Simulation summary

LDA predicts that substitutional arsenic on the sulfur site (As_S) (site 2 of 4) in Sn3HfS8 (P2/m, #10) (x_As = 12.5%) (remark: doubtful) has a net spin moment of the cell of 0.002 μB and a largest spin moment on one atom of 0.001 μB.